First-principles data

Formula; Space group; System; lab value; Functional; Remark; Result
orthorhombic CFN; Imm2; -; -; r²SCAN+D3(BJ); doubtful; "unit-cell parameter a 4.139 Å; b 4.319 Å"
orthorhombic C₂N₂Te; Cmce; at 3 gigapascals; -; HSE06+D3; -; "unit-cell parameter a 9.031 Å; b 6.803 Å; c 12.24 Å; ρ 3.173 g/cc; nearest-neighbor distance averaged over all atoms 1.338 Å; shortest Te nearest-neighbour distance 2.076 Å"
tetragonal Zr₂Nb₂Ta₄SiGe₃; I4mm; +1.6% [001] uniaxial strain; -; r²SCAN; -; "unit-cell parameter a 5.354 Å; c 15.03 Å; ρ 10.32 g/cc; nearest-neighbor distance averaged over all atoms 2.725 Å; shortest Ge nearest-neighbour distance 2.744 Å; distance from germanium to the furthest atom in its first coordination sphere 2.811 Å"
tetragonal LaRhAl₄Si₂; P4/mmm; -; -; r²SCAN; -; "unit-cell parameter a 4.255 Å; c 8.013 Å; ρ 4.645 g/cc; nearest-neighbor distance averaged over all atoms 2.550 Å"
LaLuO3; P3m1; -0.8% biaxial strain in the (11-20) plane; -; r²SCAN; -; "unit-cell parameter a 3.753 Å; c 5.901 Å; ρ 8.284 g/cc; nearest-neighbor distance averaged over all atoms 2.283 Å; shortest Lu nearest-neighbour distance 2.157 Å; distance from lutetium to the furthest atom in its first coordination sphere 2.208 Å"
PtNiSi2; Pm; +1.6% biaxial strain in the (001) plane; -; r²SCAN; -; "unit-cell parameter a 5.444 Å; b 3.517 Å; c 11.48 Å; ρ 9.364 g/cc; nearest-neighbor distance averaged over all atoms 2.335 Å; shortest Ni nearest-neighbour distance 2.261 Å"
hexagonal WC; P6̄m2; -; a = 2.91, c = 2.84 Å (hexagonal), density = 15.6 g/cm³ (298 K); r²SCAN; -; "unit-cell parameter a 2.917 Å; c 2.840 Å; ρ 15.54 g/cc; nearest-neighbor distance averaged over all atoms 2.203 Å; shortest W nearest-neighbor distance 2.203 Å"
SnPt3S3Se5; Pm; -1% biaxial strain in the (001) plane; -; r²SCAN+D3(BJ); -; "unit-cell parameter a 6.301 Å; b 3.645 Å; c 11.28 Å; ρ 7.658 g/cc; nearest-neighbor distance averaged over all atoms 2.454 Å; shortest Pt nearest-neighbour distance 2.396 Å"
orthorhombic Ga₆AlP₃As₄; Imm2; -; -; r²SCAN; -; "unit-cell parameter a 3.945 Å; b 3.945 Å; c 38.99 Å; ρ 4.586 g/cc; nearest-neighbor distance averaged over all atoms 2.406 Å"
BaRuPtO6; P312; -; -; r²SCAN; -; "unit-cell parameter a 5.278 Å; c 5.640 Å; ρ 6.461 g/cc; nearest-neighbor distance averaged over all atoms 2.023 Å"
monoclinic CdHg₃Mg₄S₂Se₆; Cm; -1% [010] uniaxial strain; -; HSE; -; "unit-cell parameter a 28.57 Å; b 4.211 Å; c 7.397 Å; ρ 5.214 g/cc; nearest-neighbor distance averaged over all atoms 2.561 Å; shortest S nearest-neighbour distance 2.452 Å"
tetragonal U₂NBiTe₂; P4̄m2; -; -; GGA-PBEsol; -; "unit-cell parameter a 3.984 Å; c 8.982 Å; ρ 11.12 g/cc; nearest-neighbor distance averaged over all atoms 2.953 Å"
orthorhombic TiNb₂Mo₃; Cmmm; (010)-plane biaxial strain: -0.75%; -; r²SCAN; -; "unit-cell parameter a 4.487 Å; b 13.73 Å; c 3.176 Å; ρ 8.853 g/cc; nearest-neighbor distance averaged over all atoms 2.749 Å; shortest Mo nearest-neighbour distance 2.749 Å"
triclinic Au₈In₂Bi; P1̄; (100)-plane biaxial strain: -1.6%; -; r²SCAN; -; "unit-cell parameter a 5.477 Å; b 5.628 Å; c 7.892 Å; ρ 14.89 g/cc; nearest-neighbor distance averaged over all atoms 2.815 Å; shortest Au nearest-neighbour distance 2.736 Å"
α-Pt₂Si; -; -1% [110] uniaxial strain; "unstrained Pt2Si (tetragonal, I4/mmm): a = 3.933, c = 5.91 Å; unstrained Pt2Si (α, ZrH2 type, I4/mmm): density = 15.196 g/cm³ (at 34 at.% Si, X-ray density)"; r²SCAN; -; "unit-cell parameter a 3.923 Å; c 5.995 Å; ρ 15.05 g/cc; nearest-neighbor distance averaged over all atoms 2.469 Å; shortest Si nearest-neighbour distance 2.469 Å; distance from silicon to the furthest atom in its first coordination sphere 2.469 Å"
hexagonal MoTaS₂Se₂; P6̄m2; (0001)-plane biaxial strain: +0.8%; -; r²SCAN+D3(BJ); -; "unit-cell parameter a 3.338 Å; c 12.55 Å; ρ 6.843 g/cc; nearest-neighbor distance averaged over all atoms 2.501 Å; shortest Ta nearest-neighbour distance 2.471 Å; distance from tantalum to the furthest atom in its first coordination sphere 2.471 Å"